With RPBE//rev-vdW-DF2, we obtain for CH3C* → CH3* + C* on Ru(0001) (remark: a stray imaginary mode, so a lower structure may lie near) an activation energy (E_a) relative to the adsorbed reactant state of 1.55 eV.

With LAK on r²SCAN geometries, we obtain for an O atom (bonded to 2 In and 1 Ga at 1.88 to 2.14 Å) in amorphous In-Ga oxide (In:Ga = 1:1) (defect-free, quenched sample 3) (remark: such values missed their lab check; a learned potential made the glass) a C_Q(¹⁷O) of 5.26 MHz.